Calculated properties

DFT (PBEsol) gives Ag3Pt5 in Amm2, #38 (on the lattice of Ag3Au5) a calculated band gap of 0.00 eV.
MACE-MPA-0 (machine-learned potential) predicts that GeSi10C in P3m1, #156 (-0.75% biaxial strain in the (11-20) plane) has a lowest ω_opt(Γ) (< 0 if imaginary) of 57.89 1/cm.
PET-OMat-S (machine-learned potential) predicts that Hf2CuGa in Amm2, #38 (remark: without LO-TO splitting) has a highest Γ-point phonon frequency of 234 1/cm.
DFT (PBEsol) predicts that HfNbAsP in P-6m2, #187 (on the lattice of HfZrAsP) has a mean density of states in a window of roughly ±0.2 eV centred on E_F of 0.476 states/eV per atom.
r2SCAN-L predicts that AlVO4 in F-43m (+1% biaxial strain in the (001) plane) has an average volume per atom of 21.1 Å³/atom.
MACE-MPA-0 (machine-learned potential) gives Ir2InPb in P4/mmm, #123 a C44 of 2.36 GPa, a ν_H of 0.456, a longitudinal sound velocity v_l (polycrystalline) of 3.226 km s⁻¹, a polycrystalline transverse sound velocity of 0.920 km s⁻¹ and a Θ_D (elastic) of 118.6 K.
GFN1-xTB (tight binding) predicts that In2Ga2N3As in Pmm2, #25 has an average volume per atom of 16.9 Å³/atom.
HSE06 hybrid DFT predicts that Zn3S2Te in I-4m2, #119 (-1.5% uniaxial strain along [001]) has a calculated band gap of 2.26 eV.